Calculated properties

| Crystal | Space group | Case | Functional | Remark | Result |
|---|---|---|---|---|---|
| Li2ZrN2 | P-3m1 | temperature: 300 K | DFT (r2SCAN) | - | median MFP of heat-carrying phonons 33 nm; median group velocity of heat-carrying phonons 4.6 km/s; median lifetime of heat-carrying phonons 6.4 ps |
| TiSnO4 | I4_1md | - | DFT (r2SCAN) | - | computed band gap of the nonpolar reference structure 3.43 eV |
| MgGaON | Pca2_1 | - | DFT (r2SCAN) | signs depend on the cell's orientation | d15 coefficient 5.4 pC/N; d24 coefficient 7.1 pC/N; d31 coefficient 3.1 pC/N; d32 coefficient 3.2 pC/N; d33 coefficient -6.5 pC/N |
| BaGa2SiS6 | P1 | - | DFT (r2SCAN) | signs depend on the cell's orientation | electro-optic coefficient r12 -1.91 pm/V; electro-optic coefficient r61 -1.70 pm/V; electro-optic coefficient r22 -1.70 pm/V; electro-optic coefficient r51 0.95 pm/V; electro-optic coefficient r13 0.72 pm/V; electro-optic coefficient r31 0.70 pm/V |